Compound	Case	Functional	Remark	Result
GaN in the flat-layer P6_3/mmc-type hexagonal structure (planarity imposed), 8.33% of cation sites occupied by La	epitaxially strained to the (0001) plane of the wurtzite phase at +3% biaxial strain, single Ga44La4N48 SQS	r2SCAN+rVV10	not checked against measurements	a lattice parameter 3.346 Å; unit-cell edge c 4.908 Å
amorphous In2O3	O atom (bonded to 3 In; 3.90 Å from the defect) at interstitial H (charge -1; as H on metal; nearest metals In at 1.7 Å, In at 2.0 Å, In at 3.0 Å, In at 3.1 Å and In at 3.1 Å)	LAK on r2SCAN geometries	such values missed their lab check; a learned potential made the glass; usually not the lowest form at this charge; includes a lasting rearrangement of the glass	nuclear quadrupole coupling constant C_Q of ¹⁷O 4.65 MHz
bare TiN(100) surface	tetrakis(dimethylamido)hafnium adsorbed on a full inhibitor layer of butanal (bound by butanal → C4H7O* + ½ H2; 5.6 per nm²), in-plane cell area 1.78 nm²	transition-state theory on r2SCAN+rVV10	not checked against measurements; with estimated vibrations	log10 k_des (k_des in s⁻¹) for desorption of the intact molecule at 150 °C 12.4
H⁺ release from aqueous [Cu(OH)(H2O)5]⁺ with elimination of H2O to form dissolved [Cu(OH)2(H2O)3]	-	ωB97M-V/C-PCM//B3LYP-D4 with no outer waters and a literature proton hydration energy	the same calculation in ωB97M-V/SMD missed its lab check	pK_a at 25 °C 7.8
clean (110) facet of W	full inhibitor layer of pyridine (bound by pyridine → C5H4N* + ½ H2), lateral cell area 1.48 nm², 4.7 molecules per square nanometre	r2SCAN+rVV10	this method missed its lab check on layers' densities and losses	mean energy of reaction per molecule -1.81 eV; reaction energy for refilling the vacancy left by the most weakly bound molecule -1.52 eV
gas-phase reaction MoO2(acac)2 → MoO(acac)2 + O	acac: acetylacetonate	RPBE//PBE0-D3(BJ)	not checked against measurements; a ground state's spin is unsure	reaction enthalpy ΔrH at T = 298 K 561.3 kJ mol⁻¹
amorphous SiO2 with 4.1 OH/nm²	reaction O-[C3H9Si]* + InMe3 → O-InMe2* + [C3H9Si]Me (InMe3 = trimethylindium) at a full inhibitor layer of (dimethylamino)trimethylsilane (bound by SiMe3(NMe2) + H* → SiC3H9* + C2H7N; 2.8 per nm²), less one molecule per cell,, A = 1.45 nm², P = 10 Pa	transition-state theory on r2SCAN+rVV10	not checked against measurements; one patch of a glass that a learned potential made; the slab has a lower form; with estimated vibrations	log10 A (s⁻¹), reaction from the adsorbed state, 250 °C 13.2; log10(k/s⁻¹) from the adsorbed state at 250 °C -7.8
clean (0001) facet of Ru	methoxo(methyl)bis(methylcyclopentadienyl)hafnium adsorbed on a full inhibitor layer of butylphosphonic acid (bound by BuPO3H2 → PC4H10O3* + ½ H2; 5.7 per nm²), less one molecule per cell,, in-plane cell area 1.57 nm²	r2SCAN+rVV10	the reference layer relaxed to a lower form	shortest H–C distance between the molecule and an inhibitor (H in the molecule, C in the inhibitor) 2.59 Å; vertical position of the precursor's Hf atom relative to the topmost non-hydrogen atom of the unperturbed layer, positive above 2.2 Å; net molecular charge in the adsorbed state (Bader partitioning) 0.00 e